formula	symmetry	case	method	substitutional energy [eV]
RbEuS2	R-3m, rhombohedral	P incorporated on the S sublattice, 1/14 substitution	GGA-PBEsol	2.7
Sc4IrZn3	P4/mmm, tetragonal	W incorporated on the Sc sublattice, 1/16 substitution	r²SCAN	2.4